Computed values

Q: What does PBEsol give for Si: silicon with 1 B and 1 Sb added, and 4 Si removed, structure 788226?
A: The energy from the start is -1.46 eV.